Computed values

Compound; Space group; Case; Method; Remark; Result; lab value
Be2Si2N3Sb; C2, No. 5; -; PET-OMAD-S (machine-learned potential); without LO-TO splitting; highest-frequency Γ mode without LO–TO splitting 955 cm-1; -
AlIn4P5; R3m, No. 160; -; TM; -; atomic volume 24.3 Å³ per atom; -
Ba2CaB2Se4S2; P-1; -; DFT (r2SCAN); -; computed Eg 2.24 eV; -
CdMgS2; I4_1/amd, No. 141; -; DD-r²SCANH; -; computed Eg^dir 2.857 eV; -
Cu6SnSb; Fm-3m; -; DFT (r2SCAN); -; heat of formation 0.10 eV per atom; -
zinc-blende boron phosphide; -; -1% axial strain in the [110] direction; r²SCAN+D3(BJ)-ATM; -; "lowest zone-center optical phonon frequency (negative if imaginary) 826.9 cm-1; average high-frequency dielectric constant 8.735; directionally averaged long-wavelength refractive index 2.955"; "unstrained BP (F-43m): refractive index 3.25 (at 589 nm); unstrained BP (zinc-blende, F-43m): electronic permittivity 8.2"
Ru2HfB2; I4/mmm, No. 139; -; PBEsol+DMFT; -; "long-time d-shell moment in the paramagnet (maximum over sites) 0.109 Bohr magnetons; largest unscreened (instantaneous) d-shell local moment 1.518 Bohr magnetons; quasiparticle mass renormalization 1.103"; -
B2 RuZr; Pm-3m; -; hybrid DFT (HSE06); -; "mean density of states in a window of roughly ±0.4 eV centred on EF 0.204 states/eV per atom; highest zone-center phonon frequency of the computed cell 232.3 cm-1"; -